Simulation summary

[B3LYP] ordered K₁.₅Na₀.₅Se (P4̄m2): theoretical band gap = 3.26 eV
[MACE-MPA-0+D3(BJ) (machine-learned potential)] Hf₂ZrS₆ (C2/m): bulk modulus = 47 GPa
[HSEsol] GeSiO4 (Cmmm), Ag substituting for Si, 1 in 4 (remark: doubtful: a missing or small moment may come from starting with too little spin, or none): theoretical widest gap near the Fermi level = 1.979 eV, theoretical gap between filled and empty levels = 0.000 eV, net spin moment of the cell = 0.000 μB, largest spin moment on one atom = 0.000 μB
[LDA] 1T-hafnium diselenide (remark: doubtful: it includes the strain energy of another functional's geometry): energy of formation = -1.34 eV per atom
[GGA-PBE] ordered Bi₂Sn₁.₅Ge₀.₅O₇ (R3̄m): mean electron mass = 0.40 electron masses
[PBEsol+D3(BJ)] indium (In) (P6₃/mmc), (0001)-oriented surface, slab thickness = 8.3 Å: surface energy = 0.73 J/m² [experiment: In (I4/mmm): mean surface energy 0.63 J/m² (generally measured just below melting point)]
[GGA-PBEsol] half-Heusler YNiBi: theoretical smallest direct gap = 0.757 eV
[revPBE+D3(BJ)] ordered Sn₀.₂₅Ge₀.₇₅(112̄0) slab (R3m), 6.4 Å layer with hydrogen surface passivation: electron affinity = 3.61 eV
[GGA-PBEsol] TiSiC₂(112̄0) slab (R3m), slab thickness = 4.8 Å: mean distance to the nearest neighbour = 1.875 Å, distance between the film's outermost nuclei = 3.333 Å, shortest distance between two atoms = 1.804 Å
[r²SCAN] TiTaCoAl3 (Amm2), (010) surface, 3.7 Å film: surface energy = 2.04 J/m²
[r²SCAN] zirconium trichloride (ZrCl₃) (P6₃/mcm), substitutional S on the Cl site, 1 in every 18 substituted (remark: doubtful: it includes the strain energy of another functional's geometry): substitution energy = 0.32 eV
[r2SCAN+rVV10] MoSTe (R3m), As substituting for S, 25% As: theoretical gap between filled and empty levels = 0.000 eV
[MACE-MPA-0 (machine-learned potential)] ordered Ni₂Si₀.₅Ge₀.₅O₄ (F4̄3m): bulk modulus = 220 GPa
[PW91] ordered Ga₀.₅Al₀.₅Sb₀.₇₅As₀.₂₅ (Cm) (remark: doubtful: it includes the strain energy of another functional's geometry): energy of mixing from GaAlSb2 and GaAlAs2 in the Cm structure = 19.86 meV/atom
[GGA-PBEsol] CuNi₃, thin film exposing the (111) face, thickness ≈ 8 Å, Ag substituted for the outermost Cu: mean distance to the nearest neighbour = 2.428 Å, height between the outermost atoms = 6.867 Å, distance from a replaced site to the nearest atom of the rest of the film = 2.510 Å
[MACE-MPA-0 (machine-learned potential)] V₂NbTe₆ (C2/m): energy of formation = -0.40 eV per atom
[HSE06@PBE] Mo₃SeS₅, freestanding sheet (remark: doubtful): electron affinity = 3.94 eV
[GGA-PBE] calcium diantimonide (CaSb₂), thin film exposing the (010) face, ~9 Å thick: lattice constant a = 4.672 Å, lattice constant b = 8.857 Å, mean distance to the nearest neighbour = 3.011 Å, height between the outermost atoms = 6.639 Å
[GGA-PBEsol] PtCuNi (F4̄3m), neutral vacant Pt site, 24 atoms/cell: largest spin moment on one atom = 0.946 μB
[PBE0@PBE] ordered Mg₀.₅Zn₀.₅O (Cm): theoretical widest gap near the Fermi level = 4.262 eV, theoretical gap between filled and empty levels = 4.262 eV [experiment: Mg0.5Zn0.5O (alloy): band gap 4.5 eV (film, metastable solid solution)]
[GGA-PBE] Co2NiSi6 (Immm), (100) surface, 3.8 Å film: work function = 4.70 eV
[B3LYP] MgMn₃Te₄ (P4̄m2), neutral vacant Mn site (site 1 of 2), 32 atoms/cell: theoretical widest gap near the Fermi level = 1.678 eV, theoretical gap between filled and empty levels = 0.898 eV, net spin moment of the cell = 3 μB, largest spin moment on one atom = 4.299 μB
[GGA-PBE] CoFe, thin film exposing the (110) face, thickness ≈ 8 Å, Ti substituted for the outermost Fe: density of states within about 0.2 eV of the Fermi level = 0.729 states/eV per atom, spin polarisation near the Fermi level = -16.99 %, largest spin moment on one atom = 2.665 μB
[GGA-PBE] NaCl-type lithium bromide, substitutional Mn on the Li site, Mn doping level: 12.5% (remark: doubtful: the moment doesn't fit the electron count, so bands are partly filled on this k-mesh): net spin moment of the cell = 4.281 μB, largest spin moment on one atom = 3.713 μB